Zn$_{3}$CuNi$_{6}$ in P2$_{1}$/m by DFT-r2SCAN (remark: the magnetic order is undecided) → total magnetic moment per atom 0.00 Bohr magnetons per atom